{"formula": "BaZrWO₆", "sg": "P3̄1c", "xc": "DFT-r2SCAN", "shear modulus G [GPa]": 36.2, "Young's modulus E [GPa]": 96.0, "Poisson ratio": 0.33, "calculated density [g/cm^3]": 5.90, "bulk modulus (K) [GPa]": 79.0, "elastic anisotropy index Aᵁ": 1.8}
{"formula": "Sr₂PtCuGa₄", "sg": "Amm2", "xc": "DFT-r2SCAN", "shear modulus G [GPa]": 30.1, "Young's modulus E [GPa]": 77.4, "Poisson ratio": 0.29, "calculated density [g/cm^3]": 6.96, "bulk modulus (K) [GPa]": 58.2, "elastic anisotropy index Aᵁ": 0.81}